DFT results

With r2SCAN+rVV10 with HSE06 band edges, we obtain for the TlErS2 (0001)/MgSiAs2 (110) interface (remark: 4f levels left out) a VBO (TlErS2 relative to MgSiAs2) of 1.01 eV and a CBO (TlErS2 relative to MgSiAs2) of 1.06 eV.
Calculations on the junction between Hg0.5Mg0.5S0.0625Te0.9375 and CdTe, (001) orientation, at the in-plane lattice constant of CdTe with HSE06 with spin–orbit coupling yield a CBO (CdTe relative to Hg0.5Mg0.5S0.0625Te0.9375) of 0.172 eV, a VBO (Hg0.5Mg0.5S0.0625Te0.9375 relative to CdTe) of -0.039 eV, a calculated band gap Eg of Hg0.5Mg0.5S0.0625Te0.9375 of 1.133 eV and a calculated band gap Eg of CdTe of 1.266 eV.
With r2SCAN with HSE06 band edges, we obtain for the GaP (100)/In interface (remark: this method failed a lab check: a barrier's change between two contacts on one III–V crystal; this method failed a lab check: a barrier's change between two nitrides or other such compounds on Si or Ge) an n-type Schottky barrier of 1.48 eV and a p-type Schottky barrier of 0.76 eV. In experiments on In on GaP, the Schottky barrier for holes is 1.04 eV ((110) face, laterally homogeneous, image-force corrected, I/V).
Calculations on Hg0.1875Cd0.8125S0.5Se0.5/In0.8125Al0.1875As on In0.8125Al0.1875As(110) with HSE06 with spin–orbit coupling yield a VBO (Hg0.1875Cd0.8125S0.5Se0.5 relative to In0.8125Al0.1875As) of -0.782 eV, a calculated band gap Eg of Hg0.1875Cd0.8125S0.5Se0.5 of 1.331 eV and a calculated band gap Eg of In0.8125Al0.1875As of 0.715 eV.